Computed values

With harmonic transition-state theory on optB88-vdW//rev-vdW-DF2, we obtain for the reaction CHCCH* + O* → CHCC* + OH* on Mo(321) (remark: the same calculation in rev-vdW-DF2 missed its lab check on barriers) a log10 of the forward rate constant in site⁻¹ s⁻¹ at 200 °C and unit coverages of -1.0, a log10 of the forward rate constant in site⁻¹ s⁻¹ at 300 °C and unit coverages of 1.5, a log10 of the forward rate constant in site⁻¹ s⁻¹ at 400 °C and unit coverages of 3.2 and a log10(k_rev/s⁻¹) at 300 °C, per site at unit coverages of 3.3. Calculations on CH₃CH(CH₃)CH₃(a) → CH₃C(CH₃)CH₃(a) + H(a) on the Ru(101̄1) facet with harmonic transition-state theory on r2SCAN+rVV10//rev-vdW-DF2 (remark: the same calculation in rev-vdW-DF2 missed its lab check on barriers) yield a 200 °C forward rate constant, log10(k/s⁻¹) of 6.3, a 300 °C forward rate constant, log10(k/s⁻¹) of 7.3, a 400 °C forward rate constant, log10(k/s⁻¹) of 8.1, a log10(k_rev/s⁻¹) at 300 °C, per site at unit coverages of 5.2 and a base-10 logarithm of the reactive sticking coefficient at 300 °C of -1.8. Calculations on SiHN(C(CH₃)(NCH₃))(CH₃)* → Me-amd* + SiH* on the Ni/Si-terminated NiSi(111) surface (Me-amd: N,N'-dimethylacetamidinate) with harmonic transition-state theory on r2SCAN+rVV10//rev-vdW-DF2 (remark: the same calculation in rev-vdW-DF2 missed its lab check on barriers; the surface itself rearranges; the saddle has no imaginary mode on a rigid slab) yield a 200 °C forward rate constant, log10(k/s⁻¹) of 11.3, a 300 °C forward rate constant, log10(k/s⁻¹) of 11.8 and a 400 °C forward rate constant, log10(k/s⁻¹) of 12.1. With harmonic transition-state theory on r2SCAN+rVV10//rev-vdW-DF2, we obtain for the reaction Mo((CH3)3CN)2(CH3NCH2)(N(CH3)2)* → Mo((CH3)3CN)2(N(CH3)2)* + CH3NCH2* on Si-terminated tetragonal MoSi2(112) (remark: the same calculation in rev-vdW-DF2 missed its lab check on barriers) a 200 °C forward rate constant, log10(k/s⁻¹) of 8.4, a 300 °C forward rate constant, log10(k/s⁻¹) of 9.2, a 400 °C forward rate constant, log10(k/s⁻¹) of 9.8 and a log10(k_rev/s⁻¹) at 300 °C, per site at unit coverages of -2.1. With harmonic transition-state theory on r2SCAN+rVV10//rev-vdW-DF2, we obtain for the reaction Ir(EtCp)* + H* → Ir* + EtCpH* on Ir(211) (EtCpH: 1-ethylcyclopentadiene) (remark: the same calculation in rev-vdW-DF2 missed its lab check on barriers; the saddle is only one stage's, and another may be higher; DFT didn't follow the whole path) a log10 of the forward rate constant in site⁻¹ s⁻¹ at 200 °C and unit coverages of -3.6, a log10 of the forward rate constant in site⁻¹ s⁻¹ at 300 °C and unit coverages of -0.6, a log10 of the forward rate constant in site⁻¹ s⁻¹ at 400 °C and unit coverages of 1.5 and a log10(k_rev/s⁻¹) at 300 °C, per site at unit coverages of 4.5. Calculations on the reaction Si3H8* → SiH3SiH2* + SiH3* on Si-terminated C54-TiSi2(111) precovered with 10.3 Cl per nm² (lateral cell area: 1.36 nm²) with harmonic transition-state theory on rev-vdW-DF2 (remark: this method missed its lab check on clean surfaces' barriers; the surface itself rearranges; the layer rearranges into a lower form than its reference; an adsorbed state may be short-lived; it may split as it lands; the layer has a lower arrangement that the search missed; the saddle has no imaginary mode on a rigid slab; counts from the reactant's rearranged layer; the top may be too high, as its layer is in a higher form than the reactant's; may include a further rebuilding of the surface) yield a 200 °C forward rate constant, log10(k/s⁻¹) of -13.6, a 300 °C forward rate constant, log10(k/s⁻¹) of -9.5 and a 400 °C forward rate constant, log10(k/s⁻¹) of -6.5. Calculations on the bond-breaking step that turns adsorbed Al(CH₃)₃Cl into adsorbed Al(CH₃)₃ plus chlorine adatom on Al/Co-terminated CoAl(110) with harmonic transition-state theory on r2SCAN+rVV10//rev-vdW-DF2 (remark: the same calculation in rev-vdW-DF2 missed its lab check on barriers; the barrier may be too low, as DFT didn't follow the whole path; the slab's lower magnetic state isn't used) yield a 200 °C forward rate constant, log10(k/s⁻¹) of 11.8, a 300 °C forward rate constant, log10(k/s⁻¹) of 12.0, a 400 °C forward rate constant, log10(k/s⁻¹) of 12.2 and a log10(k_rev/s⁻¹) at 300 °C, per site at unit coverages of 5.4. With harmonic transition-state theory on r2SCAN+rVV10//rev-vdW-DF2, we obtain for HCHO* → CH₂* + O* on the Si-terminated Mo₅Si₃(110) surface (remark: the same calculation in rev-vdW-DF2 missed its lab check on barriers) a 200 °C forward rate constant, log10(k/s⁻¹) of 1.9, a 300 °C forward rate constant, log10(k/s⁻¹) of 4.0, a 400 °C forward rate constant, log10(k/s⁻¹) of 5.4, a log10(k_rev/s⁻¹) at 300 °C, per site at unit coverages of -6.5 and a base-10 logarithm of the reactive sticking coefficient at 300 °C of 0.0.